Computed values

1. Mg in place of Si at the (011) twin boundary in C54-phase TiSi2, 0.88 solutes/nm², a < b < c setting: r2SCAN + Landauer transport (remark: this method missed its lab check on pure metals' clean boundaries; the solute hardly binds there; the solute's site lies off the boundary plane; may not be converged) specific resistance added to the clean boundary's 0.15 fΩ m², specific resistance 0.977 fΩ m², mean electron reflection probability 37.4 %, Landauer conductance per area 0.3829 ×10¹⁵ S/m²
2. perovskite-type SrTiO3 in which barium replaces 1 of the strontium atoms in 4 formula units, (111) film at +2% biaxial strain, space group Pm, pseudocubic axes a ≤ b ≤ c, single domain at 0 K and fixed strain: DFT-LDA (remark: the same calculation in r2SCAN+rVV10 missed its lab check; for one orientation of the dopants; the cell is polar, so this may be a frozen ferroelectric's response; its symmetry isn't settled; omits the quantum motion that keeps real SrTiO3 non-polar) mean static permittivity 130, static permittivity normal to the film 96.6, static permittivity along a 82.2, static permittivity along b 153, static permittivity along c 153
3. gaseous ZrF4(thf), thf: tetrahydrofuran: PBE0-D3(BJ) dipole moment 6.49 D, HOMO energy -8.79 eV, calculated HOMO-LUMO gap 8.28 eV, zero-point energy 334.2 kJ/mol, standard entropy at 298 K 478 J/(mol K), harmonic wavenumber of the strongest infrared band 647 cm-1
4. initially bare TiN(100), then modified (N replaced by 3 Cl: 1.4 per nm²), recoil ejection of Cl from the surface, Cl recoil perpendicular to and away from the surface, site 0.95 Å below the outermost atom, 4 Cl–Ti surface bonds, cell area 0.71 nm², 0 K: r2SCAN meta-GGA mean length of its Cl-Ti bonds to the surface (before the kick) 2.72 Å, Bader charge of the kicked Cl (before the kick) -0.76 e, mean Bader charge of the Ti bonded to it (before the kick) 1.68 e
5. amorphous HfO2 with 6.7 OH per nm², inhibitor layer of ethanol (bound by EtOH + OH* → C2H5O* + H2O), 1.19 nm² cell, 0.8 molecules per nm²: r2SCAN+rVV10 (remark: one patch of a glass that a learned potential made) fraction of the surface covered by the molecules' van der Waals spheres 0.15, diameter of the widest opening 10.2 Å, mean height of the molecules' top atoms above the surface 3.3 Å
6. Si:Hf0.5Zr0.5O2 in the non-polar Pbcn phase, 3.12% Si on cation sites, zero external stress, random alloy modelled by one Zr16Hf15SiO64 SQS: HSE06 on r2SCAN+rVV10 geometries (remark: not checked against measurements) highest filled level relative to the polar Pca21 phase's (aligned at the anions) -0.28 eV, lowest empty level relative to the polar Pca21 phase's (aligned at the anions) 0.08 eV
7. Si4O5N2/Si(001), O atom (bonded to 2 Si at 1.62 to 1.63 Å with an angle of 132°; 4.6 Å into the amorphous Si4O5N2 from the interface) in a stack: PBEsol ΔSCF on HSE06 geometries (remark: atoms' shifts narrowly missed their lab check; one small model of the interface) core-level O 1s binding-energy shift (relative to the mean line inside the amorphous Si4O5N2) -0.03 eV, initial-state part of the O 1s shift (relative to the mean line inside the amorphous Si4O5N2) 0.02 eV, final-state (screening) part of the O 1s shift (relative to the mean line inside the amorphous Si4O5N2) -0.05 eV
8. (Y, Al) co-substituted perovskite SrTiO3 (2 Y on Sr sites and 2 Al on Ti sites per 8 formula units), one special quasirandom structure, stress-free geometry, space group P1, pseudocubic a ≤ b ≤ c, mechanically clamped single domain at 0 K: DFT-LDA (remark: the same calculation in r2SCAN+rVV10 missed its lab check; the cell is polar, so this may be a frozen ferroelectric's response; omits the quantum motion that keeps real SrTiO3 non-polar) lowest principal static permittivity 57.1, middle principal static permittivity 71.3, highest principal static permittivity 81.1
9. fluorine-doped silicate glass (SiOF) with 7 at% F (Si36F8O68 supercell), reaction Si-O + H2O → Si-OH + H-O of one molecule with one Si-O bond, at one 1.63 Å bond picked for a low transition state and for a low product, with the attacked Si bonded to 4 O, and the leaving O to 2 Si at an angle of 123° to the bond, in the product: r2SCAN+rVV10 (remark: the glass is a bond-switching model) Bader charge of the attacked Si 3.26 e, Bader charge of the leaving O -1.50 e, Bader charge of the molecule's O -1.46 e, Bader charge of the transferred H 0.68 e
10. 3C-SiC, calcium atom occupying a carbon lattice site: HSE06 hybrid DFT (remark: a less sure level; may be too deep) transition level above valence band (+1/0) 2.09 eV, transition level below conduction band (+1/0) 0.13 eV
11. MgCl2(10-14), top Mg atom (originally bonded to 5 Cl) carrying 2 C2H5 (the surface has 2 Cl fewer), 1.56 nm^2 surface supercell: r2SCAN+rVV10 Bader charge of the Mg atom 1.68 e, total Bader charge of the ligands -1.61 e, outward displacement of the Mg atom 0.13 Å, length of the Mg atom's shortest bond to the surface 2.48 Å, number of the Mg atom's remaining bonds to the surface 2
12. α-Al2O3 [R-3c], vacancy of Al, charge -1, spin 1, about C1 symmetry, nucleus: O with 3 Al at 1.87 to 1.94 Å, with the most spin, mean of 2 alike: r2SCAN on HSE06 geometries (remark: in a test radical the isotropic part was over 25% off the all-electron value) isotropic ¹⁷O hyperfine coupling a -45.8 MHz, axial ¹⁷O hyperfine coupling b (A∥ = a + 2b) -54.7 MHz
13. the reaction Al(N(CH3)2)2(dmap)* → Al(N(CH3)2)(dmap)* + N(CH3)2* on Al/Ni-terminated NiAl(110), dmap: 1-dimethylamino-2-propoxide: rev-vdW-DF2 (remark: this method puts whole depositions too far uphill) reaction energy (each species adsorbed separately) 0.14 eV
14. bare Ir(111), surface Ir atom (bonded to 9 Ir, and to N of the adsorbate; 0.1 Å above the adsorbate-free surface's top heavy atom) beside intact adsorbed pyridine, coverage 0.98 per nm²: r2SCAN+rVV10 shortest bond length Ir-Ir 2.71 Å, longest bond length Ir-Ir 2.78 Å, bond length Ir-N (to the adsorbate) 2.14 Å
15. ZnSe, molybdenum interstitial: r2SCAN meta-GGA distance from the Mo atom to its nearest neighbour, Zn (charge +3) 2.75 Å, distance from the Mo atom to its nearest neighbour, Zn (charge +2) 2.61 Å, distance from the Mo atom to its nearest neighbour, Zn (charge +1) 2.57 Å, distance from the Mo atom to its nearest neighbour, Zn (charge 0) 2.57 Å
16. amorphous In-Ga-O with In:Ga = 3:1, O atom (bonded to 4 In; 3.75 Å from the defect) at an O vacancy (charge 0; the missing O was bonded to 3 In and 1 Ga; nearest metals Ga at 1.5 Å, In at 1.8 Å, In at 2.4 Å, In at 3.3 Å and Ga at 3.3 Å): r2SCAN meta-GGA (remark: such values missed their lab check; a learned potential made the glass) quadrupole coupling C_Q of ¹⁷O -1.68 MHz, field-gradient asymmetry η 0.56
17. CH3CH(O)CH2NCH2 adsorbed on Ni-terminated δ-Ni2Si(100) (axes b < a < c): RPBE//rev-vdW-DF2 (remark: the same calculation in rev-vdW-DF2 missed its lab check) formation energy (against CH4(g), NH3(g), H2O(g) and H2(g)) 4.92 eV
18. orthorhombic ZrHfO4 [#65], sodium atom occupying a hafnium lattice site, growth conditions chosen to minimise the dopant's formation energy, chemical potentials of -2.29 eV (Na) and -9.21 eV (Hf) referenced to the elements: r2SCAN with HSE06 band edges + a polaron self-interaction correction (remark: the host itself is unstable; the chemical potentials are unsure; not checked against measurements) formation energy with Fermi level at valence band top (charge -2) 7.19 eV
19. cubic Ag [#225], self-supporting film (orientation (110), thickness 1.16 nm), 8-layer slab: PBEsol on rescaled r2SCAN geometries (remark: this method missed its lab check on elements' work functions) work function 4.33 eV
20. isolated neutral Ne–Hf atom pair, putative electronic ground state: scalar-relativistic r2SCAN energy of the next electron configuration found above the lowest (3.25 Å apart) 0.02 eV
21. α-quartz SiO2 [P3221], Fe on Si's site, charge -2, spin 2, about C2 symmetry, nucleus: O with 1 Si at 1.56 Å and 1 Fe at 1.95 Å, 1.95 Å from the atom with the most spin, mean of 2 alike: DD-PBE0 on HSE06 geometries isotropic ¹⁷O hyperfine coupling a -8.86 MHz, axial ¹⁷O hyperfine coupling b (A∥ = a + 2b) -1.23 MHz, quadrupole coupling eQVzz/h of ¹⁷O -2.63 MHz, net spin on the atom (in its Voronoi cell) 0.052 electrons
22. Al interstitial in a-WO3, net charge +3, mean of the cells: r2SCAN meta-GGA (remark: a learned potential made the glass) Bader charge of Al (at the start of migration) 2.61 e, net spin moment (at the start of migration) 0 μB, distance from Al to its nearest atom (at the start of migration) 1.77 Å, strain energy of the glass (at the start of migration) 4.62 eV
23. the reaction Ni(dmap)2* → Ni(CH3N(CH3)CH2C(CH3)O)(dmap)* + H* on Si-terminated NiSi2(111), dmap: 1-dimethylamino-2-propoxide: rev-vdW-DF2 (remark: this method missed its lab check; only an estimate, as no saddle converged) activation barrier from the adsorbed reactant 0.63 eV, energy of the transition state relative to the gas-phase reactant -0.87 eV
24. amorphous In-Ga-O with In:Ga = 1:2, O atom (bonded to 2 In and 1 Ga at 1.91 to 2.23 Å), defect-free quenched configuration #1: r2SCAN meta-GGA (remark: such values missed their lab check; a learned potential made the glass) quadrupole coupling C_Q of ¹⁷O 4.94 MHz, field-gradient asymmetry η 0.40
25. host O atom near the interface of a-HfO2 on a-InGa3Zn2O8, 0.1 Å into the amorphous HfO2 from interface 2, total charge +1, reaction: O-H → H on another O, sought towards the channel's middle: HISS (remark: one path at one site in one model; not checked against measurements) forward barrier 0.13 eV, reverse barrier 0.61 eV, reaction energy (final less initial state) -0.48 eV
26. rhombohedral GaInZnO4 [#160], strontium atom occupying a zinc lattice site: HSE06 hybrid DFT (remark: this charge state isn't settled) distance from the Sr atom to its nearest neighbour, O (charge 0) 2.24 Å, displacement of the Sr atom from the lattice site (charge 0) 0.07 Å
27. Mo atom at an interstitial site inside a suspended 2H-WSe2 monolayer: rev-vdW-DF2 most stable charge with Fermi level in mid gap 0.00 e
28. cubic CaAl2 [#227], jump of one matrix calcium atom into an adjacent vacant calcium site, 3.46 Å hop along (0.25, 0.25, 0.25) in fractional coordinates: RPBE (remark: not checked against measurements) energy barrier 0.58 eV
29. cubic Mo [#229], Ti_Mo-O_i pair, 108-site supercell, pair separation 3.53 Å, 2 common host neighbors, O coordinated by 6 Mo: r2SCAN meta-GGA change in the relaxation volume on pairing 0.0 Å³, largest displacement of a host atom 0.37 Å, Bader charge of Ti 1.20 e, shortest Ti-Mo distance 2.73 Å, displacement of Ti off the lattice site 0.02 Å, Bader charge of O -1.28 e
30. ZnO, aluminum atom occupying a zinc lattice site adjacent to a vacancy on the zinc sublattice, lowest formation energy configuration for each q: DD-r2SCAN (remark: not checked against measurements) lowest principal value of the elastic dipole (positive if it expands the crystal) (charge 0) -1.8 eV, middle principal value of the elastic dipole (positive if it expands the crystal) (charge 0) -1.5 eV, highest principal value of the elastic dipole (positive if it expands the crystal) (charge 0) 0.4 eV
31. wurtzite GaN with Zr on 6.25% of the cation sites and compensating vacancies on 2.08% of the cation sites, stress-free, one quasi-random Ga44Zr3N48 cell: r2SCAN meta-GGA (remark: the same calculation in r2SCAN+rVV10 missed its lab check) optical permittivity perpendicular to c 5.56, optical permittivity along c 5.71
32. post-reactive complex for MoOF4 + AlCl3 → MoOClF3 + AlCl2F (ligand exchange, gas phase), spin singlet: PW6B95-D3(BJ)//ωB97X-D3(BJ) (ωB97X-V for some structures) (remark: not checked against measurements) enthalpy at 298 K relative to the separated reactants -137.1 kJ/mol